## Na2Ag2F13 in P1
r2SCAN results
largest atomic moment: 0.73 μB
magnetisation: 0.05 T
lead of parallel spins over the best other order: 0.0 meV per magnetic atom

## FeF<sub>3</sub> in Im-3, element: Fe
r2SCAN, contact part results
contact hyperfine field at Fe: 36.5 T

## CeMgF<sub>6</sub> in P4<sub>2</sub>/m
r2SCAN results
volume: 12.4 Å³ per atom

## TaOF<sub>3</sub> in Cmcm
HSE06 results
calculated least direct gap: 4.85 eV